First-principles data

a-InGaZnO4 (cooling rate 3 K/ps), Zn atom (bonded to 4 O; 3.54 Å from the defect) at interstitial H (charge +1; as a hydroxyl; nearest metals Ga at 2.3 Å, In at 2.5 Å, In at 2.8 Å, In at 3.1 Å and Zn at 3.2 Å) by r²SCAN (remark: such values missed their lab check; a learned potential made the glass) => ⁶⁷Zn quadrupolar coupling constant C_Q -16.3 MHz, asymmetry parameter η of the electric field gradient tensor 0.35
vapor-phase SiH4 addition to MoO2I2 producing Mo(SiH3O)(OH)I2 by PW6B95-D3(BJ)//ωB97X-D3(BJ) (remark: not checked against measurements) => enthalpy of activation at 298 K (singlet pathway, from separated reactants) 164.3 kJ/mol
clean TiN(100) surface, reaction Ru(EtCp)(dmpd) → Ru(EtCp)* + dmpd* (Ru(EtCp)(dmpd) = (2,4-dimethylpentadienyl)(ethylcyclopentadienyl)ruthenium) at a full inhibitor layer of acetylacetone (enol) (bound by Hacac → C5H7O2* + ½ H2; 3.4 per nm²), 1.78 nm² supercell, gas pressure 10 Pa by transition-state theory on rev-vdW-DF2//r2SCAN+rVV10 (remark: not checked against measurements; a surface atom is drawn up, over an unknown barrier; from a constrained structure, not a true saddle; its electronic state is in doubt; with estimated vibrations) => log10[k(250 °C)/s⁻¹] for the adsorbed precursor state reacting -55.5
AlH2Cp adsorbed on Al-terminated RuAl(100) by rev-vdW-DF2 (remark: this method missed its lab check) => formation energy (against AlH2Cp(g)) -2.49 eV, reaction energy of formation from solid aluminum, gaseous CH4 and gaseous H2 4.10 eV
chlorinated monoclinic HfO2(-111), with 2.3 terminal Cl and 6.9 bridging Cl per nm², one impact of a neutral 25 eV Ar atom, normally incident, aimed 0.48 Å from Cl at height 1.1 Å and 1.72 Å from Hf at depth 0.6 Å, substrate temperature 0 K, depths relative to the highest substrate atom, negative above it by r2SCAN molecular dynamics (remark: one trajectory, not a mean) => potential energy gain after 390.7 fs 8.05 eV
Si(100)-(2×1) with the dangling bond of each dimer atom saturated by H, band of the scissor of CH2 bonded to two C (mixed with the antisymmetric deformation of CH3 bonded to O; one mode per cell) at the reacting site after the step Si-H* + Si(nPr)(OMe)3 → Si-Si(nPr)(OMe)2* + MeOH, 1.2 nm² supercell by r2SCAN+rVV10 (remark: not checked against measurements; this method's intensities are noisy on Si and Ge, and weak ones by twofold or more; the product may have lower forms) => infrared intensity per cell for polarization perpendicular to the surface 0.5 km/mol
the intermediate in the aqueous cleavage of the Si-O bond of Si(OH)2F-OSi(OH)3 (a cluster model of SiO2) by water (helped by ethylenediamine), 3 further explicit waters, etchant at 1 mol/L, associative path; at this point: adduct by ωB97M-V/SMD//B3LYP-D4 => Wiberg bond order (WBO) of the silicon–oxygen bond to the leaving group 0.55, central Si atomic charge (IAO) 1.90 e, net atomic charge of the leaving O from IAO population analysis -1.04 e
H_i in a-In-Ga-O (In:Ga = 3:1) by HSE06 (remark: a learned potential made the glass; the activation energy is too high, to judge by measurements) => standard deviation across samples of the long-range diffusion barrier starting from the lowest-energy site, charge +1 0.17 eV